## SiGa in I4̄m2
DFT (LDA) results
average DOS within approximately ±0.2 eV of the Fermi level: 0.422 states/eV per atom
mean Fermi speed: 11.73 10⁵ m/s

## RbSbF₆ in R3̄, at the lattice parameters of RbAsF₆
DFT-PBEsol results
frequency of the lowest Γ-point optical mode (negative values denote imaginary frequencies): 72.44 cm^-1
mean clamped-ion dielectric constant: 2.136
static refractive index n(0) averaged over directions: 1.462
linear birefringence (e-ray index minus o-ray index): 0.016

## ZnO in F4̄3m
DFT-PBE results
lattice parameter a: 4.619 angstrom
mass per unit volume: 5.484 g/cm³
nearest-neighbor distance averaged over all atoms: 2.000 angstrom
experiment: a = 4.463 Å (zinc blende); ZnO (zincite, P63mc): density 5.68 g/cm³ (from specific gravity)

## monoclinic WO3 in P21/c
DFT-PBE results
computed bandgap: 1.21 eV
experiment: band gap 2.8 eV (n-type)